Simulation summary

When HfTa2MoW2C6 [Pm] is calculated with PET-OMat-S (machine-learned potential) (remark: doubtful: the cell and its end members may not have kept one structure), the mixing energy relative to HfTa2Mo3C6 and HfTa2W3C6 in the Pm structure is -0.099 meV/atom.